Calculated properties

Formula, Symmetry, Case, Functional, Calculated bandgap [eV]
orthorhombic Li2BiNbO6, Amm2, +3% [010] uniaxial strain, GW (G0W0@PBE), 1.83